First-principles data

When Zr4V4SnGe3 (I4mm) is calculated with GGA-PBEsol, the bulk elastic modulus is 153 GPa.
We ran HSE06 on Pt2RhAl (P4/mmm) and found that its bulk elastic modulus is 251 GPa.
We ran GGA-PBEsol on Ru3CuAl2 (P4/mmm) and found that its bulk elastic modulus is 227 GPa.
We ran GGA-PBEsol on CdIn2SiO6 (R-3) and found that its bulk elastic modulus is 158 GPa.